ScAl (Pm3̄m), Arᵢ defect, lowest-energy site, Ar coordinated by 2 Al and 4 Sc, host Al pushed off lattice sites / DFT-r2SCAN / shortest Ar-Al distance: 2.41 Å / shortest Ar-Sc distance: 2.53 Å / distance of Ar from the nearest ideal Al site (a vacated one): 1.69 Å